First-principles data

InF3 (01-12), reaction In* + 3 F* + Ga(NMe2)3(g) → In vacancy + InF2(NMe2)(g) + GaF(NMe2)2(g) at a top In atom (originally bonded to 6 F), cell area 1.17 nm² | r2SCAN+rVV10 (remark: this method missed its lab check on which materials etch) | ΔE_rxn per atom removed (overall reaction): 4.72 eV
dissociative electron attachment to gas-phase CCl2I yielding CCl2⁻ + I | PBE0-D3(BJ)//ωB97X-D3(BJ) (remark: not checked against measurements) | minimum energy thermochemically required for the reaction at 0 K: 0.19 eV
non-crystalline In–Ga–Zn oxide with [In]:[Ga]:[Zn] = 1:1:2, Zn atom (neighbours O at 1.90, 2.03 and 2.03 Å; H at 1.68 Å; nearest metal In at 2.84 Å; 1.68 Å from the defect) at interstitial H (charge -1; as H on metal; nearest metals Zn at 1.7 Å, In at 2.0 Å, Zn at 2.5 Å, Ga at 3.1 Å and Zn at 3.1 Å) | HSE06 on r2SCAN geometries (remark: such values missed their lab check; a learned potential made the glass; usually not the lowest form at this charge) | ⁶⁷Zn quadrupole coupling constant (C_Q): -20.6 MHz | electric-field-gradient (EFG) asymmetry η: 0.26
H-terminated Si0.5Ge0.5(100)-(2×1) with one H per dimer atom, etch step (*Ge)2(*SiH)GeH + Br(g) → (*Ge)2(*SiH)Ge• + HBr(g) (Br• taking H), in-plane cell area of 1.22 nm² | r2SCAN+rVV10 (remark: one random arrangement of the alloy) | post-reaction outward dipole of the simulation cell minus that of the pre-reaction surface (any gas-phase product excluded): -0.02 e Å
non-crystalline In–Ga–Zn oxide with [In]:[Ga]:[Zn] = 1:1:4, O atom (bonded to 4 Zn at 1.89 to 2.19 Å), pristine, quenched model 3 | HSE06 on r2SCAN geometries (remark: such values missed their lab check; a learned potential made the glass; the sign means little, as η is near 1) | NQCC C_Q for ¹⁷O: -2.75 MHz
short-circuited Pd/o-Hf0.5Zr0.5O2/Pd heterostructure (polar Pca2_1 phase, all layers (111)-oriented), ferroelectric: ordered alloy, 6 cation layers, single domain, electrodes: FCC Pd strained to the ferroelectric, interfaces: abrupt, polarization reference: cubic fluorite | PBEsol on r2SCAN+rVV10 geometries (remark: not checked against measurements) | out-of-plane E-field in the film (negative if depolarizing): -1.1 MV/cm
Ni2Si (space group Pnma), slip by [010] on (101), between atomic planes 0.77 Å apart, axes b < a < c | LDA on r2SCAN geometries (remark: not checked against measurements) | γus (normal relaxation only): 1999 mJ/m²
periodic (100) heterostructure of rutile-structured TiO2 and ZrO2, layers 1 and 3 cation planes thick, unstressed P2 cell, in the ideal rutile frame | PBEsol (remark: the same calculation in r2SCAN+rVV10 missed its lab check; the cell is polar, so this may be a frozen ferroelectric's response; undoped rutile TiO2 comes out much too soft) | a-axis soft-mode frequency: 182 cm⁻¹ | ω_soft (E ∥ b): 151 cm⁻¹ | frequency of the soft mode polarized along c: 161 cm⁻¹ | fractional soft-mode contribution to ε_ion along a: 0.25 | proportion of the ionic dielectric response along b arising from the soft phonon: 0.17 | ratio of the soft-mode dielectric strength to the ionic permittivity along c: 0.10
lead-doped ZrO2, antipolar orthorhombic phase (Pbca), 3.12% of cation sites doped, 1.56% of oxygen sites vacant as compensation, fully relaxed, single Zr31PbO63 SQS | r2SCAN+rVV10 | mean net Bader charge of Pb: 1.37 e | mean net Bader charge of Zr: 2.69 e | mean net Bader charge of O: -1.34 e
A-type La2O3, defect pair of an oxygen interstitial and an oxygen interstitial (O_i–O_i), most favourable atomic arrangement for each defect charge | r2SCAN (remark: the pair may not be bound; not checked against measurements) | (-2/0) transition level above the valence band: 1.12 eV | shift per unit pressure of the (0/-2) defect level measured from the valence band edge, ET − EV: 5 meV/GPa | pressure coefficient of the energy separation from the (0/-2) level up to the CBM: -3 meV/GPa
anatase TiO2 co-doped with 2 In and 2 Sb on Ti sites per 8 formula units, space group P2221, fully optimized lattice, most stable atomic arrangement found | r2SCAN+rVV10 (remark: not checked against measurements) | O-projected weight of the valence band edge: 0.98 | Ti character of the CBM: 0.77 | O character of the CBM: 0.10 | Sb character of the CBM: 0.07 | In character of the CBM: 0.06
lone iridium adatom on suspended monolayer graphene with a subnanometre pore of one missing C6 ring, its 6 rim atoms replaced by oxygen | HSE06+rVV10 on r2SCAN+rVV10 geometries (remark: the same calculation in r2SCAN+rVV10 missed its lab check) | transition-state energy for penetration relative to the free atom: -0.08 eV | energy of the penetration transition state referenced to the adatom on the pristine sheet: 1.10 eV
wurtzite Al0.67Sc0.33N with Lu on 12.5% of the cation sites, stress-free, one quasi-random Al26Sc16Lu6N48 cell | LDA (remark: not checked against measurements) | cell parameter a: 3.346 angstrom | lattice constant c: 4.851 angstrom
gaseous HfF3(OH), name: trifluoro(hydroxo)hafnium | CCSD(T)//ωB97X-D3(BJ) (remark: not checked against measurements) | vertical ionisation energy (VIE): 13.05 eV | adiabatic ionization energy: 12.06 eV | electron affinity (adiabatic): 0.07 eV | first VDE of the corresponding monoanion: 1.81 eV
gaseous Se(vinyl), name: vinylselenium | ωB97M-V//ωB97X-D3(BJ) (remark: not checked against measurements) | vertical ionisation energy (VIE): 8.69 eV | vertical electron affinity (VEA): 1.94 eV | electron affinity (adiabatic): 2.01 eV | first VDE of the corresponding monoanion: 2.02 eV
graphite cut parallel to the (0001) plane, one impact of a neutral 14 eV Ar atom, 60° off-normal incidence, aimed along a line 1.42 Å from one top-layer C atom and 1.17 Å from another, substrate temperature 0 K, depths relative to the highest substrate atom, negative above it | r2SCAN molecular dynamics (remark: one trajectory, not a mean) | potential energy gain after 1.3 fs: -0.03 eV | potential energy gain after 9.2 fs: 0.01 eV | potential energy gain after 17.1 fs: 0.21 eV | potential energy gain after 25.1 fs: 0.68 eV | potential energy gain after 33.3 fs: 1.46 eV | potential energy gain after 42 fs: 2.70 eV
SiO2/4H-SiC(11-20), O atom (bonded to 2 Si at 1.62 to 1.64 Å with an angle of 132°; 4.3 Å from the defect's centre; 5.4 Å into the amorphous SiO2 from the interface) at an O vacancy (charge +2; 4.0 Å into the amorphous SiO2 from the interface) in a stack | PBEsol ΔSCF on HSE06 geometries (remark: atoms' shifts narrowly missed their lab check; one small model of the interface; not converged with the cell's size) | O 1s binding energy shift relative to the average inside the defect-free amorphous SiO2: 0.93 eV | O 1s core-level shift in the initial-state approximation, relative to the average for atoms inside the amorphous SiO2 in the absence of the defect: 1.03 eV
a-As2Se3, reaction As-Se + H2O → As-OH + H-Se of one molecule with one As-Se bond, at one 2.4 Å bond picked as typical, with the attacked As bonded to 3 Se, and the leaving Se to 1 Se and 1 As at an angle of 97° to the bond | transition-state theory on r2SCAN+rVV10 (remark: not checked against measurements; a learned potential made the glass; no tunnelling or back reaction) | log10 prefactor (s⁻¹, incl. ZPE term, 900 °C): 12.3
pair of (001) TiN electrodes separated by amorphous HfO2 and amorphous SiO2 (stack enriched in O by 1.7 atoms/nm²), O atom (bonded to 4 Hf at 2.08 to 2.49 Å; 3.6 Å from the defect's centre; 4.1 Å into the amorphous HfO2 from the electrode's outer plane) at interstitial N (2.1 Å into the amorphous HfO2 from the electrode's outer plane) in a stack | PBEsol ΔSCF on r2SCAN geometries (remark: atoms' shifts narrowly missed their lab check; one small model of the interface; includes a wider rearrangement of the stack; the oxide's binding energies are probably too high) | O 1s core-electron binding energy (CEBE) from the Fermi level, with one-line calibration to experiment: 530.91 eV
cyclo[CH(SiI3)CHCHCHCH] adsorbate on C54-structured TiSi2(111) with Si termination | optB88-vdW//rev-vdW-DF2 (remark: the same calculation in rev-vdW-DF2 missed its lab check) | ΔE_ads (negative for stable adsorption): -1.13 eV | formation energy (gas-phase reference states: HI, SiH4, CH4, H2): 2.59 eV
the reaction C2H4* → 2 CH2* on Al-terminated γ-TiAl(110) | harmonic transition-state theory on optB88-vdW//rev-vdW-DF2 (remark: the same calculation in rev-vdW-DF2 missed its lab check on barriers) | log10 of the forward rate coefficient in s⁻¹ at 200 °C: 4.2 | log10 of the forward rate coefficient in s⁻¹ at 300 °C: 5.8 | log10 of the forward rate coefficient in s⁻¹ at 400 °C: 6.9 | log10 of the reverse rate constant in s⁻¹ at 300 °C, per site at unit coverages: -4.7 | log10 of the reactive sticking probability at 300 °C: -9.2
clean (110) facet of Cu, reaction BuSH → SBu* + H* (by S-H scission; BuSH = butanethiol), surface cell area 1.08 nm², p = 10 Pa | transition-state theory on r2SCAN+rVV10 (remark: this method missed its lab check on sticking probabilities; assumes that the H is carried off) | log10(r_net / s⁻¹) per site at 150 °C, competing reactions neglected: 4.4 | log10(r_net / s⁻¹) per site at 250 °C, competing reactions neglected: 4.4 | log10(r_net / s⁻¹) per site at 350 °C, competing reactions neglected: 4.3 | log10(r_net / s⁻¹) per site at 450 °C, competing reactions neglected: 4.3
gas-phase dissociation WCl5(SMe2) → WCl5 + Me2S | PBE0-D3(BJ)//ωB97X-D3(BJ) (remark: not checked against measurements) | bond dissociation energy D_0: 1.03 eV
low-density non-crystalline InGaZnO4 (mass density 4.75 g/cm³), O atom (bonded to 2 In and 1 Zn at 1.99 to 2.09 Å), pristine, quenched model 7 | LAK on r2SCAN geometries (remark: such values missed their lab check; a learned potential made the glass) | NQCC C_Q for ¹⁷O: 4.17 MHz